DFT results

formula & symmetry & case & functional & remark & result \\
\hline
tetragonal Ca$_2$SeH$_2$ & I4/mmm & - & GGA-PBEsol & without LO-TO splitting & highest zone-center phonon frequency 1010 cm⁻¹ \\
monoclinic Cd$_4$Br$_5$Cl$_3$ & Pm & - & HSE06+D3(BJ) & - & bulk modulus 23 GPa \\
orthorhombic Mo-Ir compound MoIr$_5$ & Cmmm & same cell size and shape as CrIr$_5$ & r²SCAN & - & density of states within about 0.2 eV of the Fermi level 0.658 states/eV per atom \\
rhombohedral Sr$_2$AuO$_2$I & R$\bar{3}$m & - & GGA-PBEsol & - & mean electronic relative permittivity 4.307; long-wavelength refractive index (mean over directions) 2.075; birefringence (extraordinary less ordinary index) 0.020 \\
K4BeBi2 & R-3m & - & GGA-PBEsol & doubtful & static dielectric constant 9.1 \\
monoclinic Li$_2$HgGeS$_2$Te$_2$ & C2 & - & GGA-PBEsol & - & shear modulus (Hill average) 14.03 GPa; Young's modulus (Hill average) 37.15 GPa; Poisson's ratio (Hill average) 0.324; longitudinal speed of sound in a polycrystal 3.267 km/s; transverse speed of sound in a polycrystal 1.666 km/s \\
ScGaAl2N4 & Cmmm & - & PET-OMat-S (machine-learned potential) & - & bulk modulus 228 GPa \\
monoclinic Au$_2$H$_2$SeS & Cm & - & PET-OMat-S+D3(BJ) (machine-learned potential) & doubtful: it relaxed to a cell whose proportions differ from the given one's by over 8% & volume 18.8 Å³ per atom \\
cubic strontium aluminum iron oxide Sr$_6$AlFeO$_2$ & Fm$\bar{3}$m & - & optB88-vdW+U & - & net magnetic moment 0.19 μB per atom \\
monoclinic TeSe$_2$ & C2/m & - & HSE06+D3(BJ) & - & calculated band gap 1.06 eV \\
tetragonal Hf-Zr-Zn compound Hf$_2$Zr$_3$Zn & P4/mmm & - & PET-OMat-S (machine-learned potential) & - & bulk modulus 90 GPa \\
Hf3LiAl2 & P4/mmm & - & r²SCAN & - & volume 19.0 Å³ per atom \\